First-principles data

At the r2SCAN, at 300 K with vibrations level, BaY2O4 (space group Pnma) shows a V(300 K) from r2SCAN with phonon contributions of 15.76 Å^3/atom.